Simulation summary

RhAgS2 (space group P21/m, monoclinic), p-type carriers; r²SCAN with spin–orbit coupling (remark: The undoped crystal's own electrons and holes change the coefficient by 10 μV/K or more up to 10¹⁸ per cm³ at 600 K and up to 10¹⁹ at 900 K, and the second set's often at heavier doping and lower temperature too. Those values, of which some even have their sign reversed, hang on the gap, and on giving electrons and holes the same relaxation time. r2SCAN usually makes a gap too narrow. HSE06 gives these bands a gap of 1.62 eV); S (900 K, doping 1e+18 cm⁻³) -285 μV/K; S (900 K, doping 1e+19 cm⁻³) 443 μV/K; S (900 K, doping 1e+20 cm⁻³) 425 μV/K; S (900 K, doping 1e+21 cm⁻³) 234 μV/K